α-cristobalite SiO2(101) with a single-silanol density of 4.9 nm⁻², band of the Si-O stretch of OH bonded to Si and Y (one mode per cell) at the reacting site before the step Y-O-H* + HfCl4 → Y-O-HfCl3* + HCl (earlier: YCp3 binds at O-H and loses Cp as CpH, then H2O replaces the grafted group's Cp with OH, releasing CpH (twice)), simulation cell of 1.6 nm² | r2SCAN+rVV10 (remark: one OH had gained or lost an atom beforehand, which the equation doesn't show) | average length of the bonds undergoing the stretching vibration 1.653 Å